Within r2SCAN meta-GGA, an O atom (bonded to 1 In and 2 Ga; 3.30 Å from the defect) at an O vacancy with one H 2.6 Å away (charge -1; as H on metal; the missing O was bonded to 3 In; the metals nearest to the vacant site are In at 1.7 Å, In at 1.8 Å, In at 2.3 Å, In at 3.1 Å and Ga at 3.4 Å) in amorphous In-Ga-Zn oxide (In:Ga:Zn = 2:1:1) (remark: not checked against measurements; a learned potential made the glass; it may ionize in a larger cell; metals trap two of the electrons, and in HSE06 such forms are almost never as stable as charge +1; without the cell's charged background, about 0.2 eV higher per unit of positive charge; with the core hole its sign may differ) is found to have an initial-state oxygen 1s core-electron binding energy minus its mean value in the film without defects of -0.34 eV and an O 1s BE shift (initial state only, same atom, defective minus pristine) of -0.34 eV. An O atom (bonded to 2 In and 2 Ga; to 1 In and 2 Ga without the defect; 3.33 Å from the defect) at an O vacancy holding one H (charge +1; as H on metal; the missing O was bonded to 1 In, 2 Ga and 1 Zn; nearest metals Ga at 1.8 Å, In at 2.3 Å, Ga at 2.8 Å, Zn at 2.9 Å and Zn at 3.2 Å) in amorphous multicomponent oxide with In, Ga and Zn cations in a mole ratio of 1:4:1 was studied in r2SCAN meta-GGA (remark: not checked against measurements; a learned potential made the glass; without the cell's charged background, about 0.2 eV higher per unit of positive charge; with the core hole its sign may differ), where its initial-state oxygen 1s core-electron binding energy minus its mean value in the film without defects equals -0.04 eV and its O 1s BE shift (initial state only, same atom, defective minus pristine) equals 0.45 eV. An O atom (bonded to 2 In and 2 Ga; 2.44 Å from the defect) at an O vacancy (charge 0; the missing O was bonded to 1 In and 2 Ga; nearest metals Ga at 1.5 Å, In at 1.5 Å, Ga at 2.5 Å, Ga at 3.3 Å and In at 3.4 Å) in amorphous In-Ga-O with In:Ga = 1:2 was studied in r2SCAN meta-GGA (remark: not checked against measurements; a learned potential made the glass; with the core hole its sign may differ), where its initial-state oxygen 1s core-electron binding energy minus its mean value in the film without defects equals 0.67 eV and its O 1s BE shift (initial state only, same atom, defective minus pristine) equals 0.28 eV. An O atom (bonded to 3 Ga and 1 Zn; 3.99 Å from the defect) at an O vacancy holding one H (charge +1; as H on metal; the missing O was bonded to 3 Ga; nearest metals Ga at 1.7 Å, Ga at 2.7 Å, Ga at 2.8 Å, Ga at 3.1 Å and Ga at 3.4 Å) in amorphous Ga-Zn oxide (Ga:Zn = 5:1) was studied in r2SCAN meta-GGA (remark: not checked against measurements; a learned potential made the glass; without the cell's charged background, about 0.2 eV higher per unit of positive charge; with the core hole its sign may differ), where its initial-state oxygen 1s core-electron binding energy minus its mean value in the film without defects equals 0.31 eV and its O 1s BE shift (initial state only, same atom, defective minus pristine) equals 0.20 eV. An O atom (of a hydroxyl; neighbours Zn at 2.05 Å (which has 4 O), In at 2.13 Å (6 O), In at 2.26 Å (5 O); H at 0.983 Å; 0.98 Å from the defect) at interstitial H (charge -1; as a hydroxyl; nearest metals In at 2.4 Å, In at 2.5 Å, Zn at 2.6 Å, In at 2.7 Å and In at 2.8 Å) in amorphous In-Zn-O with In:Zn = 2:1 was studied in r2SCAN meta-GGA (remark: not checked against measurements; a learned potential made the glass; it may ionize in a larger cell; metals trap two of the electrons, and in HSE06 such forms are almost never as stable as charge +1; includes a lasting rearrangement of the glass; without the cell's charged background, about 0.2 eV higher per unit of positive charge; with the core hole its sign may differ), where its initial-state oxygen 1s core-electron binding energy minus its mean value in the film without defects equals 0.64 eV and its O 1s BE shift (initial state only, same atom, defective minus pristine) equals 0.81 eV. An O atom (bonded to 1 In, 1 Ga and 2 Zn; 3.16 Å from the defect) at an O vacancy with one H 2.1 Å away (charge -1; as H on metal; the missing O was bonded to 1 Ga and 2 Zn; the metals nearest to the vacant site are Ga at 1.5 Å, Zn at 1.6 Å, Zn at 1.9 Å, Ga at 3.3 Å and Zn at 3.4 Å) in amorphous multicomponent oxide with In, Ga and Zn cations in a mole ratio of 1:1:4 was studied in r2SCAN meta-GGA (remark: not checked against measurements; a learned potential made the glass; it may ionize in a larger cell; metals trap two of the electrons, and in HSE06 such forms are almost never as stable as charge +1; without the cell's charged background, about 0.2 eV higher per unit of positive charge; with the core hole its sign may differ), where its initial-state oxygen 1s core-electron binding energy minus its mean value in the film without defects equals -0.29 eV and its O 1s BE shift (initial state only, same atom, defective minus pristine) equals 0.04 eV. An O atom (bonded to 1 In and 3 Zn; 3.37 Å from the defect) at an O vacancy holding one H (charge +1; as H on metal; the missing O was bonded to 1 In and 3 Zn; nearest metals Zn at 1.9 Å, Zn at 2.0 Å, In at 2.3 Å, Zn at 2.6 Å and Zn at 3.4 Å) in amorphous In-Zn-O with In:Zn = 1:2 was studied in r2SCAN meta-GGA (remark: not checked against measurements; a learned potential made the glass; without the cell's charged background, about 0.2 eV higher per unit of positive charge; with the core hole its sign may differ), where its initial-state oxygen 1s core-electron binding energy minus its mean value in the film without defects equals -0.11 eV and its O 1s BE shift (initial state only, same atom, defective minus pristine) equals -0.27 eV. An O atom (bonded to 2 In, 1 Ga and 1 Zn; 3.25 Å from the defect) at interstitial H (charge -1; as H on metal; nearest metals Zn at 1.6 Å, In at 1.9 Å, Ga at 3.4 Å, Zn at 3.5 Å and Zn at 3.5 Å) in amorphous multicomponent oxide with In, Ga and Zn cations in a mole ratio of 2:1:2 was studied in r2SCAN meta-GGA (remark: not checked against measurements; a learned potential made the glass; usually not the lowest form at this charge; without the cell's charged background, about 0.2 eV higher per unit of positive charge; with the core hole its sign may differ), where its initial-state oxygen 1s core-electron binding energy minus its mean value in the film without defects equals -0.25 eV and its O 1s BE shift (initial state only, same atom, defective minus pristine) equals -0.02 eV. Within r2SCAN meta-GGA, an O atom (bonded to 3 Ga; 3.21 Å from the defect) at interstitial H (charge +1; as a hydroxyl; nearest metals Ga at 2.4 Å, Ga at 2.7 Å, Ga at 3.1 Å, Ga at 3.3 Å and Ga at 3.3 Å) in Ga₂O₃ (amorphous) (remark: not checked against measurements; a learned potential made the glass; without the cell's charged background, about 0.2 eV higher per unit of positive charge; with the core hole its sign may differ) is found to have an initial-state oxygen 1s core-electron binding energy minus its mean value in the film without defects of 0.65 eV and an O 1s BE shift (initial state only, same atom, defective minus pristine) of 0.10 eV. Within r2SCAN meta-GGA, an O atom (bonded to 3 Ga; 2.73 Å from the defect) at an O vacancy holding one H (charge -1; as H on metal; the missing O was bonded to 3 Ga; nearest metals Ga at 1.4 Å, Ga at 1.9 Å, Ga at 2.0 Å, Ga at 3.2 Å and Ga at 3.5 Å) in amorphous In-Ga-O with In:Ga = 1:5 (remark: not checked against measurements; a learned potential made the glass; metals trap two of the electrons, and in HSE06 such forms are almost never as stable as charge +1; without the cell's charged background, about 0.2 eV higher per unit of positive charge; with the core hole its sign may differ) is found to have an initial-state oxygen 1s core-electron binding energy minus its mean value in the film without defects of -0.38 eV and an O 1s BE shift (initial state only, same atom, defective minus pristine) of 0.17 eV. Within r2SCAN meta-GGA, an O atom (bonded to 1 In and 3 Zn; 3.77 Å from the defect) at interstitial H (charge +1; as a hydroxyl; nearest metals Zn at 2.3 Å, Zn at 2.4 Å, Zn at 2.5 Å, Ga at 2.8 Å and Zn at 2.8 Å) in amorphous multicomponent oxide with In, Ga and Zn cations in a mole ratio of 1:3:6 (remark: not checked against measurements; a learned potential made the glass; without the cell's charged background, about 0.2 eV higher per unit of positive charge; with the core hole its sign may differ) is found to have an initial-state oxygen 1s core-electron binding energy minus its mean value in the film without defects of 0.14 eV and an O 1s BE shift (initial state only, same atom, defective minus pristine) of 0.15 eV. Within r2SCAN meta-GGA, an O atom (bonded to 2 In and 1 Ga; to 1 In and 2 Ga without the defect; 2.55 Å from the defect) at an O vacancy holding one H (charge +1; as H on metal; the missing O was bonded to 3 In and 1 Ga; nearest metals In at 2.5 Å, In at 2.5 Å, In at 2.7 Å, Ga at 2.7 Å and In at 3.0 Å) in amorphous In-Ga-O with In:Ga = 1:1 (remark: not checked against measurements; a learned potential made the glass; includes a lasting rearrangement of the glass; without the cell's charged background, about 0.2 eV higher per unit of positive charge; with the core hole its sign may differ) is found to have an initial-state oxygen 1s core-electron binding energy minus its mean value in the film without defects of -0.06 eV and an O 1s BE shift (initial state only, same atom, defective minus pristine) of 0.20 eV. An O atom (bonded to 3 In; 3.97 Å from the defect) at interstitial H (charge +1; as a hydroxyl; nearest metals In at 2.5 Å, In at 2.6 Å, In at 2.6 Å, In at 2.8 Å and In at 3.1 Å) in amorphous multicomponent oxide with In, Ga and Zn cations in a mole ratio of 10:1:1 was studied in r2SCAN meta-GGA (remark: not checked against measurements; a learned potential made the glass; includes a lasting rearrangement of the glass; without the cell's charged background, about 0.2 eV higher per unit of positive charge; with the core hole its sign may differ), where its initial-state oxygen 1s core-electron binding energy minus its mean value in the film without defects equals -0.52 eV and its O 1s BE shift (initial state only, same atom, defective minus pristine) equals -0.21 eV. Within r2SCAN meta-GGA, an O atom (of a hydroxyl; neighbours Ga at 1.97 Å (which has 5 O), In at 2.13 Å (4 O), In at 2.60 Å (6 O); H at 0.988 Å; 0.99 Å from the defect) at interstitial H (charge +1; as a hydroxyl; nearest metals Ga at 2.5 Å, In at 2.6 Å, In at 2.9 Å, In at 3.0 Å and In at 3.1 Å) in amorphous In-Ga-O with In:Ga = 3:1 (remark: not checked against measurements; a learned potential made the glass; without the cell's charged background, about 0.2 eV higher per unit of positive charge; with the core hole its sign may differ) is found to have an initial-state oxygen 1s core-electron binding energy minus its mean value in the film without defects of 1.31 eV and an O 1s BE shift (initial state only, same atom, defective minus pristine) of 1.62 eV. An O atom (bonded to 3 In and 1 Zn; to 2 In and 1 Zn without the defect; 3.33 Å from the defect) at interstitial H (charge -1; as a hydroxyl; nearest metals In at 2.4 Å, Zn at 2.5 Å, In at 2.7 Å, In at 2.9 Å and In at 2.9 Å) in amorphous In-Zn-O with In:Zn = 5:1 was studied in r2SCAN meta-GGA (remark: not checked against measurements; a learned potential made the glass; it may ionize in a larger cell; metals trap two of the electrons, and in HSE06 such forms are almost never as stable as charge +1; without the cell's charged background, about 0.2 eV higher per unit of positive charge; with the core hole its sign may differ), where its initial-state oxygen 1s core-electron binding energy minus its mean value in the film without defects equals -0.35 eV and its O 1s BE shift (initial state only, same atom, defective minus pristine) equals -0.22 eV. Within r2SCAN meta-GGA, an O atom (bonded to 1 Ga and 2 Zn; 3.36 Å from the defect) at interstitial H (charge -1; as H on metal; nearest metals Ga at 1.6 Å, Ga at 2.7 Å, Zn at 2.8 Å, Zn at 3.0 Å and Ga at 3.0 Å) in amorphous Ga-Zn-O with Ga:Zn = 2:1 (remark: not checked against measurements; a learned potential made the glass; usually not the lowest form at this charge; includes a lasting rearrangement of the glass; without the cell's charged background, about 0.2 eV higher per unit of positive charge; with the core hole its sign may differ) is found to have an initial-state oxygen 1s core-electron binding energy minus its mean value in the film without defects of -0.78 eV and an O 1s BE shift (initial state only, same atom, defective minus pristine) of -0.53 eV. Within r2SCAN meta-GGA, an O atom (bonded to 2 In, 1 Ga and 1 Zn; to 2 In and 1 Ga without the defect; 3.07 Å from the defect) at an O vacancy (charge 0; the missing O was bonded to 1 In, 1 Ga and 2 Zn; nearest metals In at 1.5 Å, Zn at 1.8 Å, Ga at 2.0 Å, Zn at 2.5 Å and Ga at 3.6 Å) in amorphous multicomponent oxide with In, Ga and Zn cations in a mole ratio of 1:3:2 (remark: not checked against measurements; a learned potential made the glass; with the core hole its sign may differ) is found to have an initial-state oxygen 1s core-electron binding energy minus its mean value in the film without defects of -0.30 eV and an O 1s BE shift (initial state only, same atom, defective minus pristine) of 0.06 eV. Within r2SCAN meta-GGA, an O atom (bonded to 2 Ga and 1 Zn; 3.28 Å from the defect) at an O vacancy (charge 0; the missing O was bonded to 2 In and 1 Ga; nearest metals Ga at 1.5 Å, In at 1.7 Å, In at 2.5 Å, Ga at 2.8 Å and Zn at 3.1 Å) in amorphous multicomponent oxide with In, Ga and Zn cations in a mole ratio of 2:3:1 (remark: not checked against measurements; a learned potential made the glass; with the core hole its sign may differ) is found to have an initial-state oxygen 1s core-electron binding energy minus its mean value in the film without defects of 0.08 eV and an O 1s BE shift (initial state only, same atom, defective minus pristine) of 0.04 eV. Within r2SCAN meta-GGA, an O atom (neighbours Zn at 1.94 Å (which has 4 O), Zn at 1.96 Å (4 O), Zn at 2.01 Å (4 O), Zn at 2.01 Å (3 O); 2.4 Å from the defect) at an O vacancy (charge 0; the missing O was bonded to 2 In and 1 Zn; nearest metals Zn at 1.2 Å, In at 1.9 Å, In at 2.1 Å, Zn at 3.2 Å and Zn at 3.4 Å) in amorphous In-Zn-O with In:Zn = 1:3 (remark: not checked against measurements; a learned potential made the glass; with the core hole its sign may differ) is found to have an initial-state oxygen 1s core-electron binding energy minus its mean value in the film without defects of 0.33 eV and an O 1s BE shift (initial state only, same atom, defective minus pristine) of 0.43 eV. An O atom (neighbours In at 2.08 Å (which has 5 O), In at 2.16 Å (5 O), In at 2.34 Å (6 O); 2.19 Å from the defect) at an O vacancy holding two H (charge 0; as two H on metals; the missing O was bonded to 2 In, 1 Ga and 1 Zn; nearest metals Zn at 1.7 Å, Ga at 2.0 Å, In at 2.8 Å, In at 2.8 Å and In at 3.2 Å) in amorphous multicomponent oxide with In, Ga and Zn cations in a mole ratio of 3:2:1 was studied in r2SCAN meta-GGA (remark: not checked against measurements; a learned potential made the glass; includes a lasting rearrangement of the glass; with the core hole its sign may differ), where its initial-state oxygen 1s core-electron binding energy minus its mean value in the film without defects equals 0.52 eV and its O 1s BE shift (initial state only, same atom, defective minus pristine) equals 0.76 eV. Within r2SCAN meta-GGA, an O atom (neighbours Zn at 1.92 Å (which has 3 O), Zn at 1.98 Å (4 O), Zn at 1.99 Å (4 O), Zn at 2.04 Å (4 O)) in amorphous Ga-Zn oxide (Ga:Zn = 1:2) (defect-free, quenched sample 7) (remark: not checked against measurements; a learned potential made the glass) is found to have an initial-state oxygen 1s core-electron binding energy minus its mean value in the film without defects of 0.44 eV. An O atom (bonded to 3 In and 1 Zn; 3.99 Å from the defect) at interstitial H (charge +1; as a hydroxyl; nearest metals Ga at 2.3 Å, Ga at 2.6 Å, In at 2.7 Å, Ga at 2.8 Å and In at 3.0 Å) in amorphous In-Ga-Zn oxide (In:Ga:Zn = 1:2:1) was studied in r2SCAN meta-GGA (remark: not checked against measurements; a learned potential made the glass; without the cell's charged background, about 0.2 eV higher per unit of positive charge; with the core hole its sign may differ), where its initial-state oxygen 1s core-electron binding energy minus its mean value in the film without defects equals -0.22 eV and its O 1s BE shift (initial state only, same atom, defective minus pristine) equals 0.20 eV. An O atom (bonded to 4 In; 3.60 Å from the defect) at an O vacancy with one H 2.6 Å away (charge -1; as H on metal; the missing O was bonded to 2 In and 1 Zn; the metals nearest to the vacant site are In at 1.5 Å, In at 1.9 Å, Zn at 3.3 Å, Zn at 3.4 Å and Zn at 3.5 Å) in a-InGaZnO₄ at a low density of 5.53 g/cm³ was studied in r2SCAN meta-GGA (remark: not checked against measurements; a learned potential made the glass; the structure isn't a minimum in HSE06; metals trap two of the electrons, and in HSE06 such forms are almost never as stable as charge +1; without the cell's charged background, about 0.2 eV higher per unit of positive charge; with the core hole its sign may differ), where its initial-state oxygen 1s core-electron binding energy minus its mean value in the film without defects equals -0.11 eV and its O 1s BE shift (initial state only, same atom, defective minus pristine) equals -0.02 eV. An O atom (bonded to 4 Zn; 3.97 Å from the defect) at interstitial H (charge -1; as H on metal; nearest metals Zn at 1.7 Å, Zn at 1.8 Å, Ga at 3.0 Å, Ga at 3.1 Å and Ga at 3.1 Å) in amorphous Ga-Zn-O with Ga:Zn = 1:1 was studied in r2SCAN meta-GGA (remark: not checked against measurements; a learned potential made the glass; usually not the lowest form at this charge; without the cell's charged background, about 0.2 eV higher per unit of positive charge; with the core hole its sign may differ), where its initial-state oxygen 1s core-electron binding energy minus its mean value in the film without defects equals 0.17 eV and its O 1s BE shift (initial state only, same atom, defective minus pristine) equals -0.27 eV.